* Al₂Ni₂Se₅ (space group P3̄m1), 2D form, 1 monolayer: DFT (r2SCAN) (remark: not the ground state; doubtful) density of states within about 0.2 eV of the Fermi level 0.384 states/eV per atom
* HgTe₂Zn (space group I4̄2d): hybrid DFT (HSE06) lattice constant a 6.358 Å, lattice constant c 12.65 Å, density 6.770 g/cm³, mean distance to the nearest neighbour 2.709 Å, shortest distance between two atoms 2.667 Å